Compound	Functional	E_f (relative to the atom in c-Si) [eV]	Reaction energy of the hop [eV]	Hopping barrier [eV]
Si hopping along Si⁰-Si³⁺-O at a Si(110)/SiO2 interface, model H (entry 17: Si-Si 2.34 Å, Si-O-Si 129°) at -3.0% strain	HSE06	4.04	-0.350	2.14